DFT results

Q: What does r²SCAN give for La2CCl (No. 166)?
A: The E_form is -1.26 eV/atom.